DFT results

r²SCAN+rVV10 gives Cu$_2$MnAlTe$_4$ (I$\bar{4}$2m, tetragonal) a rms displacement at 298 K (Cu, c) of 0.139 Å, a rms displacement at 298 K (Cu, perpendicular to c) of 0.134 Å, a rms displacement at 298 K (Mn, c) of 0.130 Å, a rms displacement at 298 K (Mn, perpendicular to c) of 0.129 Å, a rms displacement at 298 K (Al, c) of 0.119 Å and a rms displacement at 298 K (Al, perpendicular to c) of 0.124 Å.

r²SCAN+rVV10 predicts that IrBr$_3$ (C2/m, monoclinic) has a rms displacement at 298 K (Ir, a) of 0.089 Å, a rms displacement at 298 K (Ir, b) of 0.090 Å, a rms displacement at 298 K (Ir, c) of 0.113 Å, a rms displacement at 298 K (Br, a) of 0.113 Å, a rms displacement at 298 K (Br, b) of 0.115 Å and a rms displacement at 298 K (Br, c) of 0.129 Å.

DFT (r2SCAN) gives Chinese purple (BaCuSi$_2$O$_6$) (I4$_1$/acd, tetragonal) a rms displacement at 298 K (Ba, c) of 0.100 Å, a rms displacement at 298 K (Ba, perpendicular to c) of 0.104 Å, a rms displacement at 298 K (Cu, c) of 0.092 Å, a rms displacement at 298 K (Cu, perpendicular to c) of 0.079 Å, a rms displacement at 298 K (Si, c) of 0.098 Å and a rms displacement at 298 K (Si, perpendicular to c) of 0.071 Å.

r²SCAN+rVV10 gives In2SiSeS2 (P-1) a rms displacement at 298 K (Se, a) of 0.162 Å, a rms displacement at 298 K (Se, b) of 0.163 Å, a rms displacement at 298 K (Se, c) of 0.167 Å, a rms displacement at 298 K (S, a) of 0.170 Å, a rms displacement at 298 K (S, b) of 0.157 Å and a rms displacement at 298 K (S, c) of 0.151 Å.

r²SCAN+rVV10 gives LaBiIn$_2$Te$_4$ (P2/m, monoclinic) a rms displacement at 298 K (In, a) of 0.166 Å, a rms displacement at 298 K (In, b) of 0.154 Å, a rms displacement at 298 K (In, c) of 0.168 Å, a rms displacement at 298 K (Te, a) of 0.128 Å, a rms displacement at 298 K (Te, b) of 0.113 Å and a rms displacement at 298 K (Te, c) of 0.134 Å.

DFT (r2SCAN) predicts that InAlO3 (Pnma) has a rms displacement at 298 K (O, a) of 0.066 Å, a rms displacement at 298 K (O, b) of 0.070 Å and a rms displacement at 298 K (O, c) of 0.066 Å.

DFT (r2SCAN) gives Ba$_2$La$_4$CuPtO$_{10}$ (Cmmm, orthorhombic) a rms displacement at 298 K (O, a) of 0.103 Å, a rms displacement at 298 K (O, b) of 0.101 Å and a rms displacement at 298 K (O, c) of 0.093 Å.

DFT (r2SCAN) predicts that MgGaAlS$_4$ (I$\bar{4}$, tetragonal) has a rms displacement at 298 K (Mg, c) of 0.129 Å, a rms displacement at 298 K (Mg, perpendicular to c) of 0.106 Å, a rms displacement at 298 K (Ga, c) of 0.102 Å, a rms displacement at 298 K (Ga, perpendicular to c) of 0.096 Å, a rms displacement at 298 K (Al, c) of 0.095 Å and a rms displacement at 298 K (Al, perpendicular to c) of 0.103 Å.

DFT (r2SCAN) predicts that La$_2$SnO$_5$ (Pnma, orthorhombic) has a rms displacement at 298 K (O, a) of 0.117 Å, a rms displacement at 298 K (O, b) of 0.093 Å and a rms displacement at 298 K (O, c) of 0.099 Å.

r²SCAN+U gives YFeO$_4$ (I4$_1$/amd, tetragonal) a rms displacement at 298 K (Y, c) of 0.063 Å, a rms displacement at 298 K (Y, perpendicular to c) of 0.081 Å, a rms displacement at 298 K (Fe, c) of 0.058 Å, a rms displacement at 298 K (Fe, perpendicular to c) of 0.083 Å, a rms displacement at 298 K (O, c) of 0.083 Å and a rms displacement at 298 K (O, perpendicular to c) of 0.115 Å.

DFT (r2SCAN) gives schafarzikite-type ZnSb$_2$O$_4$ a rms displacement at 298 K (Zn, c) of 0.083 Å, a rms displacement at 298 K (Zn, perpendicular to c) of 0.119 Å, a rms displacement at 298 K (Sb, c) of 0.100 Å, a rms displacement at 298 K (Sb, perpendicular to c) of 0.113 Å, a rms displacement at 298 K (O, c) of 0.095 Å and a rms displacement at 298 K (O, perpendicular to c) of 0.138 Å.

DFT (r2SCAN) gives SrAg$_2$TiF$_8$ (P2/m, monoclinic) a rms displacement at 298 K (Ag, a) of 0.197 Å, a rms displacement at 298 K (Ag, b) of 0.125 Å, a rms displacement at 298 K (Ag, c) of 0.126 Å, a rms displacement at 298 K (Sr, a) of 0.154 Å, a rms displacement at 298 K (Sr, b) of 0.099 Å and a rms displacement at 298 K (Sr, c) of 0.140 Å.

DFT (r2SCAN) gives Ho3CuSiS7 (P63) a rms displacement at 298 K (Ho, c) of 0.092 Å, a rms displacement at 298 K (Ho, perpendicular to c) of 0.083 Å, a rms displacement at 298 K (Cu, c) of 0.130 Å, a rms displacement at 298 K (Cu, perpendicular to c) of 0.087 Å, a rms displacement at 298 K (Si, c) of 0.072 Å and a rms displacement at 298 K (Si, perpendicular to c) of 0.081 Å.

DFT (r2SCAN) gives Hf$_2$ZrNi$_4$Bi$_2$Sb$_2$ (I$\bar{4}$2m, tetragonal) a rms displacement at 298 K (Bi, c) of 0.062 Å, a rms displacement at 298 K (Bi, perpendicular to c) of 0.079 Å, a rms displacement at 298 K (Sb, c) of 0.076 Å and a rms displacement at 298 K (Sb, perpendicular to c) of 0.063 Å.

DFT (r2SCAN) gives YZnSbO (P4/nmm, tetragonal) a rms displacement at 298 K (Y, c) of 0.093 Å, a rms displacement at 298 K (Y, perpendicular to c) of 0.083 Å, a rms displacement at 298 K (Zn, c) of 0.144 Å, a rms displacement at 298 K (Zn, perpendicular to c) of 0.123 Å, a rms displacement at 298 K (Sb, c) of 0.107 Å and a rms displacement at 298 K (Sb, perpendicular to c) of 0.120 Å.

r²SCAN+rVV10 gives Rb$_2$Th$_2$S$_5$ (Cmce, orthorhombic) a rms displacement at 298 K (S, a) of 0.102 Å, a rms displacement at 298 K (S, b) of 0.102 Å and a rms displacement at 298 K (S, c) of 0.101 Å.